DFT results

formula, theory, valence band offset E_v(film) − E_v(substrate) [eV], conduction band offset E_c(film) − E_c(substrate) [eV]
LiNbO2(0001) grown on MgBe2N2(0001), r2SCAN+rVV10 with HSE06 band edges, 0.662, -2.41